{"formula": "MoWSe₂S₂", "sg": "P-6m2", "xc": "hybrid DFT (HSE06)", "assured valence-band density of states effective mass at the HSE06 level [mₑ]": 0.67, "in-plane ⟨m_h*⟩ (HSE06) [mₑ]": 0.46}
{"formula": "Nb₂Sn₃CdBa₆O₁₈", "sg": "P-3m1", "xc": "hybrid DFT (HSE06)", "assured valence-band density of states effective mass at the HSE06 level [mₑ]": 6.12}